DFT results

orthorhombic cesium calcium iodide (space group Pnma)
functional: r2SCAN
net moment: 0.0 μB per atom

rhombohedral AuThN (space group R-3m)
functional: r2SCAN+rVV10
net moment: 0.0 μB per atom

tetragonal KNi2As2 (space group I4/mmm)
functional: PBE
net moment: 0.0 μB per atom

PtAl3 (space group P63/mmc)
functional: r2SCAN
net moment: 0.0 μB per atom

orthorhombic CrTiO5 (space group Cmc21)
functional: r2SCAN+rVV10
net moment: 0.0 μB per atom

NaLuO2 (space group I41/amd)
functional: r2SCAN
net moment: 0.0 μB per atom

cubic BaLaRh4 (space group F-43m)
functional: PBE
net moment: 0.0 μB per atom

cubic Sr4P6ON12 (space group I-43m)
functional: r2SCAN
net moment: 0.0 μB per atom